Calculated properties

Compound; Symmetry; Case; Functional; Surface energy per unit area [J/m^2]
(1 0 0)-oriented orthorhombic K4SnSe4 surface; Pnma, orthorhombic; -; r²SCAN; 0.21
(0001)-oriented trigonal Ni3IrPt2 surface; P3m1, trigonal; -; r²SCAN; 1.03
(1 0 1)-oriented orthorhombic YScS3 surface; Pnma, orthorhombic; -; r²SCAN; 0.77
(0 1 2)-oriented orthorhombic ScNiCu2 surface; Pmmn, orthorhombic; nonmagnetic calculation; r²SCAN; 1.62
(01-18)-oriented rhombohedral MgHf2N2Se2 surface; R-3m, rhombohedral; -; r2SCAN+rVV10; 1.11
(1 0 2)-oriented orthorhombic NaLiSnTe2 surface; Pnma, orthorhombic; -; r2SCAN+rVV10; 0.30
(0001)-oriented trigonal CaGaAlSiN4 surface; P3_1, trigonal; -; r²SCAN; 1.94
(1 1 3)-oriented tetragonal Pd5Au4Sn surface; P-4m2, tetragonal; -; r²SCAN; 1.28
(1 1 0)-oriented tetragonal Nb3MoBS4 surface; I4/mcm, tetragonal; -; r²SCAN; 0.00
(0 2 1)-oriented orthorhombic WPt2 surface; Cmcm, orthorhombic; -; r²SCAN; 2.68
Ge4TeSe3; R3m; (10-14) surface; r²SCAN; 0.17
Ag8Ru8O27; R3m; (10-11) surface; r²SCAN; 0.96
(0 2 1)-oriented monoclinic MgGa2I8 surface; C2/m, monoclinic; -; r2SCAN+rVV10; 0.15
(0 1 0)-oriented orthorhombic Y3Cu2Al9 surface; Immm, orthorhombic; -; r²SCAN; 1.42
(2 1 0)-oriented double perovskite Cs2NaScBr6 surface; -; -; r2SCAN+rVV10; 0.31
(30-31)-oriented hexagonal SmPd2Al3 surface; P6/mmm, hexagonal; -; r²SCAN; 1.58